First-principles data

* amorphous SiO$_{2}$ with 4.1 Si-CH$_{3}$ groups/nm², reaction MoOCl4 → MoOCl3* + Cl* (opening one of the surface's Si-O bonds), 10 Pa gas pressure, 1.45 nm² cell: transition-state theory on HSE06-D3(BJ)//r2SCAN+rVV10 (remark: r2SCAN+rVV10 missed its lab check on sticking probabilities; a higher saddle may lie on the way; may include the release of crowding strain; one patch of a glass that a learned potential made; the product can fall back, so it assumes a further step that takes 1 s; the slab may have a lower form; with estimated vibrations) log10 of the net rate per site in s⁻¹, ignoring competing reactions (150 °C) -16.8, log10 of the net rate per site in s⁻¹, ignoring competing reactions (250 °C) -16.1, log10 of the net rate per site in s⁻¹, ignoring competing reactions (350 °C) -15.6, log10 of the net rate per site in s⁻¹, ignoring competing reactions (450 °C) -15.3
* combined attack of HF(aq) and H$_{3}$O⁺(aq) that cleaves the Si–N bond in silicon nitride modeled as the cluster Si(OH)F$_{2}$-NHSiH$_{3}$, microsolvated by 3 additional H2O, c(preassociated etchant) = 1 mol/L, associative path: LC-ωPBE-D3(BJ)/SMD//B3LYP-D4 (remark: this method missed its lab check; no saddle was found, so a constrained structure stands in for it) Gibbs energy of the third transition state relative to the separated reactants (Si-N breaks, 25 °C) 2.9 kJ/mol
* amorphous oxide with a metal composition of In:Ga:Zn = 5:1:6, In atom (with a share of the trapped electrons; neighbours O at 2.20, 2.23 and 2.25 Å; nearest metal Zn at 2.72 Å; 1.54 Å from the defect) at an O vacancy (charge 0; the missing O was bonded to 3 In and 1 Zn; nearest metals In at 1.5 Å, Zn at 1.8 Å, In at 2.3 Å, In at 2.9 Å and Zn at 3.3 Å): r²SCAN (remark: not checked against measurements; a learned potential made the glass; with the core hole its sign may differ) initial-state In 1s binding-energy shift (relative to its element's mean in the defect-free film) 0.64 eV, initial-state In 1s binding-energy shift (relative to the same atom without the defect) 0.28 eV
* C (space group Fd-3m), substitutional Au atom, ground-state structure at each charge state q: r²SCAN (remark: the spin is unsure) lowest principal value of the elastic dipole (positive if it expands the crystal) (charge -1, Fermi level at the valence band top) 40.5 eV, middle principal value of the elastic dipole (positive if it expands the crystal) (charge -1, Fermi level at the valence band top) 40.9 eV, highest principal value of the elastic dipole (positive if it expands the crystal) (charge -1, Fermi level at the valence band top) 56.9 eV
* GaP (gallium phosphide) (space group F-43m), shear displacement of 1/2[1-10] across the (111) slip plane, cut through the narrowly spaced double layer, i.e. the glide set: LDA on r2SCAN geometries (remark: not checked against measurements) unstable stacking fault energy (relaxed only along the normal) 4088 mJ/m²
* H-covered Si(001)-2×1 doped with a single Ga atom at the first atom's dimer-partner site, reaction H* + H* → H2(g) (recombinative desorption) at neighbouring atoms of two dimers in one row (Si-H and Si-H), H-free Ga, 2.36 nm² cell: r2SCAN+rVV10 (remark: this method missed its lab check on barriers) activation barrier 2.29 eV, reverse barrier (from the adsorbed products) 0.06 eV, overall barrier (largest rise from any state to a later one, desorption included) 2.29 eV
* reaction [WF$_{4}$(OH)(H$_{2}$O)] + HF ⇌ [WF$_{5}$(H$_{2}$O)] + H$_{2}$O in aqueous solution: ωB97M-V/C-PCM//B3LYP-D4 with no outer waters (remark: not checked against measurements, and ωB97M-V/SMD's mean absolute error on binding constants is 8.1 log units) log10 of the equilibrium constant at 25 °C 0.9
* reaction acac* → CH3CCHC(CH3)O* + O* on Si-terminated CoSi2(111), acac: acetylacetonate: RPBE//rev-vdW-DF2 (remark: not checked against measurements) reaction energy (each species adsorbed separately) 0.13 eV
* O vacancy near the interfaces of HfO$_{2}$ over SiO$_{2}$ on Si(001), 0.1 Å into the amorphous SiO2 from interface 1, the upper (001) face of Si against SiO2, at a site bonded to 2 Si, Fermi level at the VBM of Si, against O2 molecules: r²SCAN (remark: one site in one model; not checked against measurements) formation energy (charge 0) 4.63 eV
* Mo$_{3}$Si (molybdenum silicide) (space group Pm-3n), Si on the Mo site: r2SCAN + defect scattering theory (remark: not checked against measurements) residual resistivity in the dilute limit 14.2 μΩ cm per at.%
* amorphous InGaZnO4 of low density (5.24 g/cm³), Ga atom (bonded to 4 O; 3.39 Å from the defect) at an O vacancy (charge +2; the missing O was bonded to 2 In and 2 Zn; nearest metals In at 2.0 Å, Zn at 2.2 Å, Zn at 2.3 Å, Ga at 3.4 Å and Ga at 3.8 Å): r²SCAN (remark: such values missed their lab check; a learned potential made the glass; includes a lasting rearrangement of the glass) quadrupole coupling C_Q of ⁷¹Ga 25.2 MHz, field-gradient asymmetry η 0.03
* Al$_{2}$O$_{3}$ (aluminum oxide) (space group R-3c), cleavage along the (01-12) plane, corundum prototype, both fracture faces ending in O planes originally 1.35 Å apart: r²SCAN (remark: on a k-mesh that may miss the band edges) calculated band gap (at a rigid opening of 1.05 Å) 4.52 eV, calculated band gap (at a rigid opening of 1.4 Å) 3.90 eV, calculated band gap (at a rigid opening of 1.9 Å) 3.40 eV, calculated band gap (at a rigid opening of 2.6 Å) 3.16 eV, calculated band gap (at a rigid opening of 3.6 Å) 3.20 eV
* the Σ59 (3 3 10)[1-10] symmetric tilt grain boundary in bcc Mo: RPBE (remark: the same calculation in r2SCAN missed its lab check) grain boundary energy 1.960 J/m²
* amorphous oxide with a metal composition of In:Ga:Zn = 2:2:1, O atom (bonded to 3 In and 1 Zn at 2.09 to 2.15 Å), sample 2, generated by quenching, no defect introduced: r²SCAN (remark: such values missed their lab check; a learned potential made the glass) quadrupole coupling C_Q of ¹⁷O -1.90 MHz, field-gradient asymmetry η 0.35
* non-crystalline In$_{2}$O$_{3}$, O atom (bonded to 4 In; 2.78 Å from the defect) at interstitial H (charge -1; as H on metal; nearest metals In at 1.8 Å, In at 2.2 Å, In at 2.8 Å, In at 3.4 Å and In at 3.5 Å): LAK on r2SCAN geometries (remark: such values missed their lab check; a learned potential made the glass; usually not the lowest form at this charge) quadrupole coupling C_Q of ¹⁷O -1.85 MHz
* Al/Rh-terminated RhAl(110) with adsorbed Al(CH$_{2}$CHCH$_{2}$)I$_{2}$: detailed balance with unit sticking on r2SCAN+rVV10//rev-vdW-DF2 (remark: the same calculation in rev-vdW-DF2 missed its lab check on binding energies; some starts fell apart, so it may be short-lived) log10 of the desorption rate constant in s⁻¹ (200 °C) -21.4, log10 of the desorption rate constant in s⁻¹ (300 °C) -14.4, log10 of the desorption rate constant in s⁻¹ (400 °C) -9.5